Simulation summary

KSnAs (P63mc), electrons; HSE06 + spin-orbit coupling; highest power factor over relaxation time (with a coefficient of at least 100 microvolt per K, 300 K) 13 ×10¹⁰ W/(m K² s)
Fe2Pd(P2O7)2 (P21/c); r²SCAN+U and HSE06; electronic permittivity 3.07; ionic permittivity 4.31; refractive index 1.75; birefringence 0.035; reflectance below the gap 0.075; electronic polarisability 26.9 Å³ per formula unit
SnP₂Se₃S₃ (R3), at T = 300 K; r²SCAN+rVV10; median speed (heat carriers along the best direction) 2.0 km/s; median lifetime (heat carriers along the best direction) 26 ps
TaAgTeO₆ (P3̄1c); r²SCAN + spin-orbit coupling (remark: The undoped crystal's own electrons and holes change the coefficient by 10 μV/K or more up to 10¹⁹ per cm³ at 900 K, and the second set's often at heavier doping and lower temperature too. Those values, of which some even have their sign reversed, hang on the gap, and on giving electrons and holes the same relaxation time. r2SCAN usually makes a gap too narrow. HSE06 gives these bands a gap of 2.26 eV); undoped conductivity over relaxation time (a, 600 K) 0.00070 ×10¹⁸ per Ω m s; undoped conductivity over relaxation time (a, 900 K) 0.040 ×10¹⁸ per Ω m s; undoped conductivity over relaxation time (c, 600 K) 0.00013 ×10¹⁸ per Ω m s; undoped conductivity over relaxation time (c, 900 K) 0.0056 ×10¹⁸ per Ω m s
barium calcium telluride (BaCaTe₄) (P4/nbm); r²SCAN+rVV10; volume 34.6 Å³ per atom
β-MoSi2 (P6222); r²SCAN; largest longitudinal e 0.00 C/m²; largest longitudinal d 0.0 pC/N; largest shear d 3.8 pC/N; size of hydrostatic d 0.0 pC/N; largest longitudinal g 0.0 mV m/N; largest thickness coupling k2 0.0 %
Nb₂MoSn intermetallic (P4₂/mmc); PBEsol + spin-orbit coupling; plasma energy 2.2 eV; root mean square Fermi speed 0.27 ×10⁶ m/s; states of both spins at Fermi level 0.48 per eV per atom; electron phonon coupling lambda 0.43; transport electron phonon coupling 0.46; phonon energy below which half of the transport coupling lies 21 meV
LuY15O24 (C2); r²SCAN; nearest neighbours (Lu–O) 2.21 Å; nearest neighbours (Y–O) 2.24 Å